DFT results

[r2SCAN+U] tetragonal GdBiV2O8 (space group I-4m2): heat of formation = -2.61 eV per atom
[r2SCAN+rVV10] K3SbSe4 (space group I-43m): heat of formation = -1.02 eV per atom